Calculated properties

compound; system; theory; remark; log10 r (r in s⁻¹ per free site) from the gas phase at 1 Torr, 25 °C; log10 r (r in s⁻¹ per free site) from the gas phase at 1 Torr, 250 °C; log10 r (r in s⁻¹ per free site) from the gas phase at 1 Torr, 600 °C
(111) surface of silicon with one F atop every top-layer Si atom; etch step (*Si)3SiF + H(g) → (*Si)2SiHF + *Si• (H• breaking the Si-Si back bond), lateral cell area of 1.15 nm²; transition-state theory on rev-vdW-DF2//r²SCAN+rVV10; "r2SCAN+rVV10 missed its lab check on barriers; semilocal DFT tends to lower or remove radicals' barriers; the saddle may be that of another motion"; 5.4; 5.4; 5.4